Calculated properties

cubic lead manganite / r2SCAN+U / density 9.01 g/cm³ / states at Fermi level 0.335 per eV per atom
Ni3RhAs8 (space group P2/m) / r²SCAN / formation energy -0.34 eV per atom
GaAs with 10^18.96 zinc dopant atoms per cubic centimetre, synthesized at 750 °C with the anion share set to 0.45 / VASP (PBEsol) / log10 of the holes per cm³ 18.96 / acceptor level 0.0212 eV / log10 of the compensating charge per cm³ 12.99 / supersaturation -0.695 eV
Ti3Pt2Bi2 (space group I4/mmm) / HSE / calculated band gap 0.00 eV
Li2BaTiS4 (space group I-42m) / G0W0@r2SCAN / calculated band gap by G0W0 3.79 eV
K2Ti2As2H (space group I4/mmm) / r2SCAN+rVV10 / formation energy -0.75 eV per atom
CoIrCl6 (space group C2/c), (11-1) face, non-spin-polarized / r2SCAN+rVV10 / ionization potential 7.02 eV
CaThGe3 (space group P-4m2) / r²SCAN / density 6.84 g/cm³ / cohesive energy 4.61 eV/atom / states at Fermi level 0.388 per eV per atom
Pt6In4B (space group R-3m) / r²SCAN / density 13.56 g/cm³ / energy above competing phases 11 meV/atom / cohesive energy 5.06 eV/atom / states at Fermi level 0.33 per eV per atom
Be3Te2Cl2 (space group I-42d) / HSE / calculated band gap 3.76 eV
NaPd3H (space group Pm-3m) / r2SCAN+rVV10 / volume 12.9 Å³ per atom
Pd4Pb5 (space group R-3m) / r²SCAN / density 11.47 g/cm³ / energy above competing phases 86 meV/atom / cohesive energy 3.57 eV/atom / states at Fermi level 0.43 per eV per atom
SrPt2Ge2 (space group I4/mmm) / GGA-PBE / formation energy -0.74 eV per atom
Br|Ge2|CH3 at −2.5% strain with 12×10¹² electrons per cm² / Quantum ESPRESSO (PBE, charged gate) / Stark shift of the gap 8 meV / gate voltage 1.00 V / capacitance-equivalent thickness 1.36 nm
Yb8Si11 (space group Imm2) / r2SCAN+rVV10 / calculated band gap 0.00 eV
K2GeTeO6 (space group R3) / r²SCAN / hole self-trapping energy 1.13 eV / depth of the self-trapped hole's level 2.84 eV
O-form phosphorus pentoxide / r²SCAN / electronic permittivity by r2SCAN 2.43
MgPtGa (space group Pnma) / r²SCAN / calculated band gap 0.00 eV
dibarium nitride (space group R-3m) / vdW-DF3-opt2 / net magnetic moment 0.00 μB per atom
CsThAu4 (space group P6/mmm), (0001) surface, another cut / r²SCAN / surface energy 0.45 J/m²
diamond NV⁻ centre with a back-position germanium impurity / our DFT code (PBE, 216 sites) / zero-field splitting D 2112 MHz / contact coupling a of ¹³C at C1 156 MHz / dipolar coupling b of ¹³C at C1 25.8 MHz
Ge, doped with 10^20.28 cm⁻³ Ga, grown at 800 °C / VASP (PBEsol with hybrid band edges) / log10 of the holes per cm³ 20.28 / acceptor level 0.00817 eV / log10 of the compensating charge per cm³ 14.08 / log10 of the solubility per cm³ 20.58
La5InN4 (space group Cmmm) / GGA-PBE / formation energy -1.07 eV per atom
Zn2ScO2N (space group P-3m1) / HSE06+D3 / formation energy -1.83 eV per atom
BaMgSiO4 (space group P63) / r2SCAN with spin-orbit coupling, ΔSCF scaled to measurement / energy of Pb²⁺'s A band in absorption 4.96 eV
Cl-Si(O)-Si-F dimer (+1.2% strain) / GGA-PBE / strain and crowding energy 1.07 eV per dimer / ionisation energy 5.91 eV
cadmium aluminum selenide (space group I-42m), (103) face / r2SCAN+rVV10 / semilocal ionisation energy 6.48 eV / semilocal electron affinity 4.06 eV
BaGaGe (space group P63/mmc), (10-12) face / r2SCAN+rVV10 / work function 3.18 eV
Pb4PtTi3O12 (space group I4mm) / r²SCAN / density 8.87 g/cm³ / energy above competing phases 33 meV/atom / cohesive energy 5.36 eV/atom
Ba2MnFeO6 (space group Fm-3m) / r2SCAN+U / formation energy -2.29 eV per atom
BaCeN2 (space group P63/mmc), (10-11) surface / r2SCAN+rVV10 (remark: perhaps lowered by a distortion) / surface energy 1.01 J/m²
NdMg2Ni (space group Cmcm), (010) face / PET-MAD / adsorption energy of whole N2 by a learned potential, which relaxed the structures -1.59 eV